DFT results

amorphous-phase InGaZnO4, O atom (bonded to 1 In and 2 Ga; 2.97 Å from the defect) (the higher in shift of 2 such) at an O vacancy holding one H (charge +1; as H on metal; the missing O was bonded to 2 In and 1 Ga; nearest metals Ga at 1.8 Å, In at 2.2 Å, In at 3.0 Å, Ga at 3.7 Å and Ga at 3.7 Å) by r2SCAN meta-GGA (remark: not checked against measurements; a learned potential made the glass; without the cell's charged background, about 0.2 eV higher per unit of positive charge; with the core hole its sign may differ) => initial-state O 1s binding-energy shift (relative to its element's mean in the defect-free film) 0.14 eV, initial-state O 1s binding-energy shift (relative to the same atom without the defect) 0.14 eV